Simulation summary

PET-OMat-S (machine-learned potential) gives IrRhCdGa [F-43m] an E_form of -0.2 eV atom⁻¹.
MACE-MPA-0 (machine-learned potential) predicts that TaNb3N4O4 [Cm] has an E_form of -1.8 eV atom⁻¹.
WC predicts that MgScIrGe [F-43m, no. 216] has a theoretical energy band gap of 0.4 eV.
DFT (PBEsol) predicts that Sr4ZnO5 [I4/mmm, no. 139] has a c33 of 176.2 GPa, a c44 of 50.62 GPa, a Hill-averaged Poisson ratio of 0.248, a vL (polycrystal) of 5.595 km/s, a transverse elastic wave velocity in the polycrystal of 3.237 km/s and a Debye temperature from elastic constants of 427.9 K.
DFT (r2SCAN) predicts that NaLaTe2 [R-3m, no. 166] has a theoretical energy band gap of 1.8 eV.
DFT (r2SCAN) gives Au5SiP [P4/mmm] a calculated density of 13.94 g/cm^3, a nearest-neighbor distance averaged over all atoms of 2.688 Å, an a of 4.262 Å, a c-axis lattice parameter of 6.848 Å and an avg. 1NN shell distance (Au site) of 2.892 Å.
DFT (PBEsol) predicts that Mn5Si [Cmmm] (at 8 GPa) has a min. optical phonon freq. at Γ (imag. as negative) of 142.9 cm^-1.
DFT (PBEsol) gives HfRhIrSn [F-43m, no. 216] an electronic DOS in a window of about ±0.2 eV centered on the Fermi energy of 0.766 states/eV per atom, an average vF of 3.498 10⁵ m/s, a direction-averaged Drude plasma frequency of 4.055 eV and a ρ × λ (directional average) of 11.87 10⁻¹⁶ Ω m².